First-principles data

We ran PBEsol on In₂Ti₃ (R-3m) and found that its average volume per atom is 18.3 Å3/atom. When Al₂AsIn₂Sb₃ (11-20) (P3m1) (11.0 Å film) is calculated with HSE06, the computed energy band gap is 1.47 eV. When the point defect S_I in a sheet of cadmium iodide (CdI₂) (1 in 24) is calculated with r²SCAN, the electron affinity χ is 6.08 eV. When tin arsenide (SnAs) (R3m) is calculated with HSE06+D3(BJ) (remark: doubtful: it includes the strain energy of another functional's geometry), the E_f is -0.03 eV per atom. When BaSrFe2Rh2P4 (C222) is calculated with WC (remark: doubtful: it includes the strain energy of another functional's geometry), the E_f is -0.93 eV per atom. When Br₆CdV₂ (C2/m) is calculated with rVV10 (remark: not the ground state), the modulus of rigidity (Hill average) is 11.56 GPa, the polycrystalline Young's modulus (Hill) is 30.03 GPa, the maximum site-projected spin moment is 2.652 μB and the Poisson's ratio (Voigt–Reuss–Hill average) is 0.299. When Co₄Ni₄TiZn₄Zr₃ (I-42m) is calculated with SevenNet-0 (machine-learned potential) (remark: doubtful: it relaxed to a cell whose proportions differ from the given one's by over 8%), the modulus of rigidity (Hill average) is 25.01 GPa, the polycrystalline Young's modulus (Hill) is 71.06 GPa, the max. Γ phonon freq. (computed cell) is 232.8 cm⁻¹, the mixing enthalpy with respect to I-4m2 TiCoNiZn and I-4m2 ZrCoNiZn is -12.15 meV per atom, the Poisson's ratio (Voigt–Reuss–Hill average) is 0.421 and the polycrystalline longitudinal elastic wave velocity v_l is 4.786 km s⁻¹. When the point defect Cr_Cd in cadmium indate (CdIn₂O₄) (I4₁/amd) (1 in 4) is calculated with HISS (remark: doubtful), the computed maximum bandgap in the neighbourhood of the Fermi energy is 1.883 eV. We ran rev-vdW-DF2 on a neutral Cu vacancy (next to 4 Ag and 8 Cu) in PtAgCu6 (P4/mmm) (32-atom cell, from the pure elements) (remark: doubtful: it includes the strain energy of another functional's geometry) and found that its defect formation enthalpy ΔH_f is 0.74 eV. When beta-Cu₃Ti is calculated with r²SCAN, the DOS within ~0.4 eV of E_F is 0.561 states/eV per atom. When the point defect V_Sn⁰ (site 1 of 2) in MgPb₃Se₆Sn₂ (P3m1) (36-atom cell, from the pure elements) is calculated with LDA (remark: doubtful: it includes the strain energy of another functional's geometry), the defect formation enthalpy ΔH_f is 1.55 eV. When a neutral F vacancy in Mg2PbF6 (P-31m) (27-atom cell) is calculated with MS2, the computed maximum bandgap in the neighbourhood of the Fermi energy is 3.692 eV and the computed occupied-unoccupied gap is 0.826 eV. We ran LDA on the point defect Mn_Ni (6-fold site) in Ge₆Ni₇Ti₄ (Im-3m) (1 in 14) and found that its DOS within ~0.4 eV of E_F is 0.810 states/eV per atom. When AuGa₃Ti₄ (P4/mmm) is calculated with PBEsol, the average volume per atom is 15.4 Å3/atom. When a (100)-cut slab of NNiSiY (about 7 Å thick (on the ordered crystal's own axes), with Cu for the outermost Ni) is calculated with r²SCAN, the WF is 3.79 eV. We ran HSE06 on the point defect V_Te⁰ (site 3 of 5) in a sheet of hafnium pentatelluride (HfTe₅) (30-atom cell) and found that its computed maximum bandgap in the neighbourhood of the Fermi energy is 1.035 eV and its computed occupied-unoccupied gap is 1.035 eV. We ran PET-OMat-S (machine-learned potential) on the point defect In_Be in Be₂STe₃Zn₂ (P-4m2) (1 in 8) and found that its substitutional energy is 0.88 eV. When Co₆Pd (1 0 0) (I4/mmm) (3.8 Å film) is calculated with vdW-DF, the DOS within ~0.2 eV of E_F is 1.360 states/eV per atom, the DOS spin polarization near E_F is -79.15 % and the maximum site-projected spin moment is 1.956 μB. We ran rev-vdW-DF2 on the point defect Bi_Sn (6-fold site) in P₂SbSn₄ (R-3m) (1 in 16) (remark: doubtful: it includes the strain energy of another functional's geometry) and found that its substitutional energy is 0.05 eV. We ran r²SCAN on the point defect Re_Mo in CMoV (P3m1) (16.7% Re) and found that its unit-cell parameter a is 2.967 Å, its length of lattice vector c is 4.542 Å, its mean dopant-site bond length (CN = 3) is 2.090 Å and its volumetric strain based on volume per atom is -0.666 %. When the point defect V_La⁰ in Ba₃La₃MgSe₈ (R-3m) (30-atom cell) is calculated with vdW-DF-cx, the DOS within ~0.4 eV of E_F is 0.112 states/eV per atom. We ran PBEsol on a (100)-cut slab of CdMgO₆Zn₄ (about 13 Å thick ({001} on the underlying tetragonal axes), with Ni for the outermost Zn) and found that its total magnetic moment per atom is 0.30 μ_B/atom. When Al₂GaInMg₂O₈ (Cm) is calculated with LAK (remark: doubtful), the harmonic average of the effective mass of holes over crystal directions is 1.989 m_0. When the point defect Sb_Bi in Bi₂Pd (Fm-3m) (1 in 16) is calculated with r2SCAN+SOC (remark: doubtful: it includes the strain energy of another functional's geometry), the substitutional energy is -0.08 eV.